With r2SCAN meta-GGA, we obtain for AgCu$_{2}$SiF$_{8}$ (space group P$\bar{1}$, #2) an elastic constant (C44) of 30.8 GPa, an elastic constant (C55) of 15.5 GPa, an elastic constant (C66) of 8.5 GPa, an elastic constant (C14) of -3.7 GPa, an elastic constant (C15) of 1.3 GPa and an elastic constant (C16) of 3.1 GPa.
With r2SCAN meta-GGA, we obtain for AuGeSiP$_{3}$ (space group Cm, #8) a volume of 19.8 Å³ per atom.
With r2SCAN meta-GGA, we obtain for In8GaSn2 (space group Immm) a width of hyperbolic range of 0.00 eV and a mean interband ε2 from 800 to 2500 nm of 100.
With r²SCAN+rVV10, we obtain for Cs3KCu2As2 (space group Pm) a field gradient Vzz (K) of 0.55 ×10²¹ V/m², a field gradient's asymmetry (K) of 0.17, a quadrupole coupling size (K) of 0.795 MHz, a highest NQR line (K) of 0.399 MHz, a field gradient Vzz (Cu) of -9.50 ×10²¹ V/m² and a field gradient's asymmetry (Cu) of 0.11.
Calculations on Ba$_{3}$Bi$_{2}$ThO$_{9}$ (space group P$\bar{3}$m1, #164) with r2SCAN meta-GGA yield a quadrupole coupling size (Th) of 504 MHz and a highest NQR line (Th) of 151 MHz.
Calculations on Y$_{2}$Ga$_{3}$Ge$_{2}$ (space group C2/m, #12) with r2SCAN meta-GGA yield an absorption of a small sphere in water (400 to 700 nm) of 11 μm²/μm³ and an absorption of a small sphere in water (700 to 1350 nm) of 3.7 μm²/μm³.
Calculations on ThIBr$_{3}$ (space group C2/m, #12) with r²SCAN+rVV10 yield an electron mass within layers of 6.2 m_e, an electron density of states mass of 3.6 m_e, an effective density of conduction states at 300 K of 1.7e+20 per cm³, a distance to the next conduction band of 0.19 eV, a hole mass of 1.5 m_e and a hole mass within layers of 1.1 m_e.
Calculations on Y$_{4}$Ru$_{2}$Cu (space group R$\bar{3}$m, #166) with r2SCAN meta-GGA yield a mean Bader basin volume (Y) of 17.2 Å³, a mean Bader basin volume (Ru) of 33.8 Å³ and a mean Bader basin volume (Cu) of 20.3 Å³.
With r²SCAN+U+rVV10, we obtain for Tl$_{3}$MnBr$_{6}$ (space group P$\bar{1}$, #2) an electron effective mass of 1.30 electron masses.
With r2SCAN meta-GGA, we obtain for BaSb$_{2}$B$_{2}$O$_{7}$ (space group R32, #155) a nearest neighbours (B–O) of 1.46 Å, a nearest neighbours (Sb–O) of 1.95 Å and a nearest neighbours (Ba–O) of 2.82 Å.
Calculations on Mn$_{3}$CoSi (space group P2$_{1}$3, #198) with r2SCAN meta-GGA yield a plasma frequency of 1.92 eV, a rms Fermi velocity of 1.87 ×10⁵ m/s, a resistivity times mean free path of 28.5 ×10⁻¹⁶ Ω m² and a spin polarisation of current of 29 %.
With r2SCAN meta-GGA, we obtain for Mg$_{5}$In$_{5}$Ga$_{2}$ (space group C2/m, #12) a formation energy of -0.08 eV per atom.
Calculations on LiCd$_{2}$GaSe$_{4}$ (space group I$\bar{4}$, #82) with r²SCAN+rVV10 shifted to the HSE06 gap yield a refractive index at long wavelengths of 2.41, an electronic permittivity of 5.79, a refractive index at 589 nm of 2.61, a birefringence at long wavelengths of 0.016, a birefringence at 589 nm of 0.024 and an onset of direct absorption at 1 per μm of 2.32 eV.
With r²SCAN+rVV10, we obtain for AgIn$_{2}$SbTe$_{2}$ (space group Cmc2$_{1}$, #36) an electron mass (along c) of 0.047 m_e, an electron mass (along b) of 0.098 m_e and an electron mass (along a) of 0.16 m_e.
With r2SCAN meta-GGA, we obtain for CuIn$_{2}$S$_{3}$Cl (space group R$\bar{3}$m, #166) an energy above hull of 16 meV/atom, a cohesive energy of 3.49 eV/atom and a density of 4.64 g/cm³.
Calculations on Sr2CuZn7 (space group P-4m2) with r2SCAN meta-GGA yield a permittivity at 633 nm (ε1) of -15 and a permittivity at 633 nm (ε2) of 13.
With r²SCAN+U+rVV10, we obtain for TlAgCoBr$_{4}$ (space group I$\bar{4}$, #82) an electron density of states mass of 20 m_e, an effective density of conduction states at 300 K of 2.2e+21 per cm³, a distance to the next conduction band of its spin of 0.00 eV, a distance to the conduction bottom of the other spin of 1.23 eV, a hole mass of 2.9 m_e and a hole density of states mass of 2.4 m_e.
With r²SCAN+rVV10, we obtain for C$_{13}$H$_{7}$F$_{6}$N$_{5}$ (space group C2/c, #15) a volume of 10.2 Å³ per atom.
With r2SCAN meta-GGA, we obtain for Nb$_{2}$Rh$_{2}$GaBi (space group I$\bar{4}$2d, #122) a field gradient Vzz (Ga) of -1.29 ×10²¹ V/m², a field gradient's asymmetry (Ga) of 0.00, a quadrupole coupling size (Ga) of 5.33 MHz, a highest NQR line (Ga) of 2.66 MHz, a field gradient Vzz (Bi) of 5.17 ×10²¹ V/m² and a field gradient's asymmetry (Bi) of 0.00.
Calculations on Ba$_{3}$Sr$_{5}$ (space group Cmmm, #65) with r2SCAN meta-GGA yield a volume of 60.6 Å³ per atom.
With r2SCAN meta-GGA, we obtain for YAu$_{2}$Al$_{3}$ (space group C2/m, #12) a resistivity times mean free path along worst axis of 38.7 ×10⁻¹⁶ Ω m².
Calculations on Sr$_{2}$MgPd$_{2}$Al (space group Ibam, #72) with r2SCAN meta-GGA yield a field gradient Vzz (Al) of -0.32 ×10²¹ V/m², a field gradient's asymmetry (Al) of 0.32, a quadrupole coupling size (Al) of 1.14 MHz and a highest NQR line (Al) of 0.335 MHz.
With r²SCAN+U, we obtain for α-manganese(II) pyrovanadate (space group P$\bar{1}$, #2) an elastic constant (C11) of 181 GPa, an elastic constant (C12) of 54.6 GPa, an elastic constant (C13) of 68.6 GPa, an elastic constant (C22) of 114 GPa, an elastic constant (C23) of 58.4 GPa and an elastic constant (C33) of 131 GPa.
Calculations on C$_{10}$H$_{10}$Cl$_{2}$ (space group P2$_{1}$, #4) with r²SCAN+rVV10 yield a bulk over shear modulus of 2.12, a longitudinal sound speed of 3.62 km/s, a transverse sound speed of 1.95 km/s, a mean sound speed of 2.18 km/s, a Debye temperature of 302 K and a minimum lattice thermal conductivity of 0.91 W/(m K).